According to r2SCAN, an In atom (bonded to 5 O and 1 H; to 6 O without the defect; 2.12 Å from the defect) at an O vacancy holding one H (charge +1; as H on metal; the missing O was bonded to 2 In and 2 Zn; nearest metals Zn at 1.9 Å, Zn at 1.9 Å, In at 2.1 Å, In at 2.5 Å and Zn at 3.7 Å) in amorphous In-Ga-Zn-O (In:Ga:Zn = 3:1:1) (remark: such values missed their lab check, which had only other elements; a learned potential made the glass) has a C_Q(¹¹⁵In) of -203 MHz and a quadrupolar asymmetry parameter η_Q of 0.51.

According to LAK on r2SCAN geometries, an In atom (bonded to 6 O; 2.97 Å from the defect) at interstitial H (charge -1; as H on metal; nearest metals In at 1.9 Å, In at 2.0 Å, Zn at 2.5 Å, Zn at 2.8 Å and In at 3.0 Å) in amorphous In-Zn-O with In:Zn = 2:1 (remark: such values missed their lab check, which had only other elements; a learned potential made the glass; usually not the lowest form at this charge) has a C_Q(¹¹⁵In) of 200 MHz.

At the HSE06 on r2SCAN geometries level, an In atom (bonded to 6 O; 3.72 Å from the defect) at interstitial H (charge -1; as a hydroxyl; nearest metals Zn at 2.6 Å, In at 2.8 Å, Ga at 2.8 Å, In at 2.8 Å and Zn at 2.9 Å) in amorphous In-Ga-Zn-O (In:Ga:Zn = 3:1:2) (remark: such values missed their lab check, which had only other elements; a learned potential made the glass; it may ionize in a larger cell; metals trap two of the electrons, and in HSE06 such forms are almost never as stable as charge +1) shows a C_Q(¹¹⁵In) of 200 MHz.

According to LAK on r2SCAN geometries, an In atom (bonded to 6 O at 2.06 to 2.37 Å) in amorphous In-Ga-Zn-O (In:Ga:Zn = 10:1:1) (defect-free, quenched sample 5) (remark: such values missed their lab check, which had only other elements; a learned potential made the glass) has a C_Q(¹¹⁵In) of 355 MHz.